We ran TASK on a C dangling bond (backed by three Si, a C adatom over a second-layer C) with added H near the interface of SiO2 on the polar faces of 4H-SiC (0.4 Å into the amorphous SiO2 from interface 1, the Si face, (0001), of 4H-SiC against SiO2) (remark: one site in one model; a metastable level in HSE06; a lower structure may be missing; the defect moves or rebonds away from this site; the same calculation in HSE06 missed its lab check) and found that its transition level above valence band of 4H-SiC (+2/+1) is 0.67 eV.